Computed values

monoclinic KAgZrSeS2 in #11 | r2SCAN | mean on site force constant (K): 26 N/m | mean on site force constant (Ag): 74 N/m | mean on site force constant (Zr): 150 N/m | mean on site force constant (Se): 97 N/m | mean on site force constant (S): 112 N/m
trigonal CuNiGaF6 (copper nickel gallium fluoride) in #163 | r²SCAN+U | mean on site force constant (Cu): 43 N/m | mean on site force constant (Ni): 235 N/m | mean on site force constant (Ga): 351 N/m | mean on site force constant (F): 123 N/m
KNiIO6 in P312 | r2SCAN | mean on site force constant (K): 40 N/m | mean on site force constant (Ni): 569 N/m | mean on site force constant (I): 802 N/m | mean on site force constant (O): 247 N/m
orthorhombic Ca3Ga2P4 (calcium gallium phosphide) in #58 | r2SCAN | mean on site force constant (Ca): 83 N/m | mean on site force constant (Ga): 132 N/m | mean on site force constant (P): 128 N/m
orthorhombic CsNaTiO3 (cesium sodium titanium oxide) in #63 | r2SCAN | mean on site force constant (Cs): 58 N/m | mean on site force constant (Na): 54 N/m | mean on site force constant (Ti): 461 N/m | mean on site force constant (O): 184 N/m
Nb4V2Si5 in Ibam | r2SCAN | mean on site force constant (Nb): 218 N/m | mean on site force constant (V): 217 N/m | mean on site force constant (Si): 190 N/m
monoclinic Y2Si4CN6 in #14 | r2SCAN | mean on site force constant (Y): 194 N/m | mean on site force constant (Si): 521 N/m | mean on site force constant (C): 410 N/m | mean on site force constant (N): 347 N/m
cubic NaAg3S2 (sodium silver sulfide) in #227 | r2SCAN | mean on site force constant (Na): 31 N/m | mean on site force constant (Ag): 62 N/m | mean on site force constant (S): 94 N/m
orthorhombic MgTeO4 in #65 | r2SCAN | mean on site force constant (Mg): 175 N/m | mean on site force constant (Te): 722 N/m | mean on site force constant (O): 253 N/m
olivine-type Mg2GeSe4 | r2SCAN | mean on site force constant (Mg): 66 N/m | mean on site force constant (Ge): 222 N/m | mean on site force constant (Se): 115 N/m
Bi2W3O10(TeO3)2 in C2/c | r2SCAN | mean on site force constant (Bi): 163 N/m | mean on site force constant (W): 749 N/m | mean on site force constant (Te): 432 N/m | mean on site force constant (O): 237 N/m
hexagonal ScRu6P4 (scandium ruthenium phosphide) in #187 | r2SCAN | mean on site force constant (Sc): 79 N/m | mean on site force constant (Ru): 252 N/m | mean on site force constant (P): 210 N/m
orthorhombic BaCaZnAs2 (barium calcium zinc arsenide) in #36 | r²SCAN+rVV10 | mean on site force constant (Ba): 66 N/m | mean on site force constant (Ca): 88 N/m | mean on site force constant (Zn): 71 N/m | mean on site force constant (As): 99 N/m
monoclinic K2(OH)Br in #11 | r2SCAN | mean on site force constant (K): 38 N/m | mean on site force constant (O): 309 N/m | mean on site force constant (H): 277 N/m | mean on site force constant (Br): 28 N/m
CF-type CaAl2O4 | r2SCAN | mean on site force constant (Ca): 206 N/m | mean on site force constant (Al): 304 N/m | mean on site force constant (O): 250 N/m
rhombohedral Rb4CaBr6 (rubidium calcium bromide) in #167 | r²SCAN+rVV10 | mean on site force constant (Rb): 28 N/m | mean on site force constant (Ca): 88 N/m | mean on site force constant (Br): 38 N/m
monoclinic CsC4O2N2H3S in #12 | r2SCAN | mean on site force constant (Cs): 26 N/m | mean on site force constant (C): 796 N/m | mean on site force constant (O): 399 N/m | mean on site force constant (N): 793 N/m | mean on site force constant (H): 232 N/m | mean on site force constant (S): 198 N/m
tetragonal Zn2SiSe4 in #121 | r2SCAN | mean on site force constant (Zn): 95 N/m | mean on site force constant (Si): 247 N/m | mean on site force constant (Se): 142 N/m
Sr3SbN in P63/mmc | r²SCAN+rVV10 | mean on site force constant (Sr): 89 N/m | mean on site force constant (Sb): 48 N/m | mean on site force constant (N): 129 N/m
tetragonal B2SeS2 in #109 | r2SCAN | mean on site force constant (B): 242 N/m | mean on site force constant (Se): 172 N/m | mean on site force constant (S): 249 N/m
Li4Ca3Si2N6 in C2/m | r2SCAN | mean on site force constant (Li): 93 N/m | mean on site force constant (Ca): 119 N/m | mean on site force constant (Si): 532 N/m | mean on site force constant (N): 252 N/m
monoclinic CaScAlSiO6 in #14 | r2SCAN | mean on site force constant (Ca): 120 N/m | mean on site force constant (Sc): 292 N/m | mean on site force constant (Al): 460 N/m | mean on site force constant (Si): 722 N/m | mean on site force constant (O): 286 N/m
CaLaAgTe3 in P21/m | r²SCAN+rVV10 | mean on site force constant (Ag): 53 N/m | mean on site force constant (Ca): 68 N/m | mean on site force constant (La): 88 N/m | mean on site force constant (Te): 79 N/m
triclinic Gd2Zn(SO4)2(TeO3)2 in #2 | r2SCAN | mean on site force constant (Gd): 203 N/m | mean on site force constant (Zn): 148 N/m | mean on site force constant (Te): 487 N/m | mean on site force constant (S): 1227 N/m | mean on site force constant (O): 298 N/m
monoclinic LaIn3S6 (lanthanum indium sulfide) in #11 | r2SCAN | mean on site force constant (La): 124 N/m | mean on site force constant (In): 109 N/m | mean on site force constant (S): 106 N/m
gamma-ZrH in P42/mmc | r2SCAN | mean on site force constant (Zr): 159 N/m | mean on site force constant (H): 90 N/m
ferrous pseudobrookite (FeTi2O5) | r²SCAN+U | mean on site force constant (Fe): 159 N/m | mean on site force constant (Ti): 351 N/m | mean on site force constant (O): 211 N/m
triclinic SrZnMn(PO4)2 in #2 | r²SCAN+U | mean on site force constant (Sr): 95 N/m | mean on site force constant (Zn): 169 N/m | mean on site force constant (Mn): 152 N/m | mean on site force constant (P): 994 N/m | mean on site force constant (O): 328 N/m
Sr3RuO6 in R-3 | r2SCAN | mean on site force constant (Sr): 123 N/m | mean on site force constant (Ru): 558 N/m | mean on site force constant (O): 149 N/m
orthorhombic Be4Si2O7(OH)2 in #36 | r2SCAN | mean on site force constant (Be): 267 N/m | mean on site force constant (H): 285 N/m | mean on site force constant (Si): 780 N/m | mean on site force constant (O): 395 N/m
orthorhombic K2MnSe2 (potassium manganese selenide) in #72 | r²SCAN+rVV10 | mean on site force constant (K): 31 N/m | mean on site force constant (Mn): 109 N/m | mean on site force constant (Se): 82 N/m
monoclinic CsGaS3 (cesium gallium sulfide) in #14 | r²SCAN+rVV10 | mean on site force constant (Cs): 22 N/m | mean on site force constant (Ga): 202 N/m | mean on site force constant (S): 142 N/m